{"compound": "zinc-blende InSb", "space_group": "F-43m", "system": "neutral Li interstitial, 32-atom cell", "method": "revTPSS", "theoretical gap between the highest occupied and lowest unoccupied levels [eV]": 0.000}